{"compound": "tetragonal ordered Mg₀.₂Cd₀.₄Hg₀.₄Se", "space_group": "I-4m2", "method": "WC", "remark": "without LO-TO splitting", "highest phonon wavenumber at q = 0 (without LO–TO splitting) [1/cm]": 298}
{"compound": "monoclinic IrO₄Ta", "space_group": "C2/m", "system": "neutral Ir on the Ta site, pure-element reservoirs, 48-atom supercell", "method": "TM", "remark": "doubtful: it includes the strain energy of another functional's geometry", "E_form [eV]": 8.52}
{"compound": "monoclinic AlIn₂N₈Sc₂Y₃", "space_group": "P2/m", "method": "MACE-MPA-0 (machine-learned potential)", "formation energy per atom [eV atom⁻¹]": -1.13}
{"compound": "cubic CoHf₁₂Pt₃", "space_group": "Fm-3", "method": "PBEsol", "average volume per atom [A^3/atom]": 18.7}
{"compound": "TiPt2Ga", "space_group": "Pmmn", "system": "Zn substituting for Ga, 1 in 8", "method": "HSE06", "substitution energy E_sub [eV]": 0.10}
{"compound": "orthorhombic BrI₂Zr", "space_group": "Amm2", "method": "HSE06+D3", "unit-cell parameter a [Å]": 6.532, "lattice constant b [Å]": 12.68, "c-axis lattice parameter [Å]": 7.516, "crystal density [g cm⁻³]": 4.533, "average nearest-neighbour interatomic distance [Å]": 2.792, "average distance between Br and its 2 nearest neighbours [Å]": 2.669}
{"compound": "Ba3PbO4", "space_group": "P4mm", "method": "HSE06+D3", "remark": "doubtful: the cell and its end members may not have kept one structure", "formation energy referenced to the P4/nmm phases of PbO and BaO [meV/atom]": 5.327}
{"compound": "hexagonal Ca₂Pd₆Sb₃", "space_group": "P-62m", "system": "(10-10)-oriented surface, 19.7 Å thick film", "method": "optB88-vdW", "calculated E_gap [eV]": 0.00}